compound & symmetry & case & method & remark & result \\
\hline
tantalum titanium molybdenum sulfide Ta$_2$TiMoS$_8$ & Pmm2, no. 25 & - & DFT (LDA) & - & electronic DOS in a window of about ±0.4 eV centered on the Fermi energy 0.620 states/eV per atom \\
NbWO4 & P-6m2 & Ta substituting for Nb, 1 in 4 & DFT (LDA) & - & electronic DOS in a window of about ±0.4 eV centered on the Fermi energy 0.326 states/eV per atom \\
IrCu6Al & R-3m & Cd substituting for Al, 1 in 4 & DFT (LDA) & - & electronic DOS in a window of about ±0.4 eV centered on the Fermi energy 0.482 states/eV per atom \\
barium lead niobium oxide BaPbNb$_2$O$_6$ & P4/mmm, no. 123 & - & vdW-DF2 & - & electronic DOS in a window of about ±0.4 eV centered on the Fermi energy 0.290 states/eV per atom \\
titanium carbide Ti$_8$C$_5$ & R$\bar{3}$m, no. 166 & - & BLYP & - & electronic DOS in a window of about ±0.4 eV centered on the Fermi energy 0.534 states/eV per atom \\
MgLa$_6$Pb intermetallic & P1, no. 1 & - & DFT-PBE & - & electronic DOS in a window of about ±0.4 eV centered on the Fermi energy 1.341 states/eV per atom \\
platinum bismuth telluride PtBiTe & P2$_1$3, no. 198 & - & DFT (r2SCAN) & - & electronic DOS in a window of about ±0.4 eV centered on the Fermi energy 0.435 states/eV per atom \\
hafnium zirconium titanium silicide HfZrTi$_2$Si$_4$ & Pm, no. 6 & indium replacing silicon (site 3 of 4), doped with 25% indium & DFT-PBEsol & - & electronic DOS in a window of about ±0.4 eV centered on the Fermi energy 0.511 states/eV per atom \\
RuNiAl$_3$ intermetallic & I4mm, no. 107 & - & DFT-PBE & - & electronic DOS in a window of about ±0.4 eV centered on the Fermi energy 0.289 states/eV per atom \\
TaNbMo$_2$Ir$_4$Si$_4$ & Pm, no. 6 & - & RPBE & - & electronic DOS in a window of about ±0.4 eV centered on the Fermi energy 0.523 states/eV per atom; spin polarization around the Fermi energy 1.92 %; largest atomic spin magnetic moment 0.323 Bohr magnetons \\
Os & P6$_3$/mmc, no. 194 & - & DFT-PBEsol & doubtful & electronic DOS in a window of about ±0.4 eV centered on the Fermi energy 0.562 states/eV per atom \\
MoPt2-type VNi$_2$ & - & platinum replacing nickel, doped with 25% platinum & MS2 & - & electronic DOS in a window of about ±0.4 eV centered on the Fermi energy 0.773 states/eV per atom \\